Ca₂Mg₂AsTe₂Cl [Imm2, orthorhombic] by GGA-PBEsol (remark: without LO-TO splitting) -> highest Γ-point phonon frequency 278 1/cm